Computed values

Br5 In1 K4 (001) surface [I4/m], 9.8 Å film by MACE-MPA-0 (machine-learned potential) → surface energy 0.1 J/m²
Ga3 Pd2 Rh1 Sc3 (10-10) surface [P-62m], 6.3 Å film by BEEF-vdW (remark: doubtful: it includes the strain energy of another functional's geometry) → surface energy 1.5 J/m²
Co2 Fe2 Ni1 (110) surface [I4mm], 6.9 Å film by r2SCAN → surface energy 2.4 J/m²
Ir1 Nb1 (001) surface [Pmma], 14.5 Å film by PBEsol → surface energy 2.7 J/m²
Ba1 Se4 Ti1 Zn1 (100) surface [P4/nbm], 16.3 Å film by r2SCAN+D3(BJ) → surface energy 0.3 J/m²
Pb6 S5 Te1 (100) surface [C2/m], 10.4 Å film by r2SCAN+SOC (remark: doubtful: it includes the strain energy of another functional's geometry) → surface energy 0.3 J/m²
La2 Pd2 Sn1 (101) surface [P4/mbm], 12.2 Å film by PET-MAD-S 1.6 (machine-learned potential) → surface energy 1.1 J/m²
Ga1 La2 Rh2 (110) surface [Cmce], 7.6 Å film by PBEsol → surface energy 1.2 J/m²
Al2 Mo2 Ti1 (100) surface [P4/mbm], 6.7 Å film by TM (remark: doubtful: it includes the strain energy of another functional's geometry) → surface energy 3.1 J/m²
Au2 Bi2 Ge1 (010) surface [P-1], 6.0 Å film by vdW-DF3-opt1 (remark: doubtful: it includes the strain energy of another functional's geometry) → surface energy 0.5 J/m²
Ta4SnC2As [P-6m2], (11-20) surface, 8.1 Å film by rev-vdW-DF2 (remark: doubtful: it includes the strain energy of another functional's geometry) → surface energy 2.5 J/m²
Al2 In3 P5 (010) surface [C2/m], 3.7 Å film by r2SCAN → surface energy 0.5 J/m²